Q: What does transition-state theory on r²SCAN+rVV10 give for the reaction O-H* + Ru(EtCp)2 → O-Ru(EtCp)* + EtCpH (Ru(EtCp)2 = bis(ethylcyclopentadienyl)ruthenium) at a full inhibitor layer of pivalic acid (bound by tBuCOOH + OH* → C5H9O2* + H2O; 0.7 per nm²) on methylated a-SiO₂ (SiOCH model) with 2.8 Si-CH₃ and 1.4 OH per nm² (surface cell area 1.45 nm², p = 10 Pa) (remark: not checked against measurements; one patch of a glass that a learned potential made; the slab may have a lower form; with estimated vibrations)?
A: The log10 of the net rate per site in s⁻¹, ignoring competing reactions (150 °C) is -24.0, the log10 of the net rate per site in s⁻¹, ignoring competing reactions (250 °C) is -18.7 and the log10 of the net rate per site in s⁻¹, ignoring competing reactions (350 °C) is -15.4.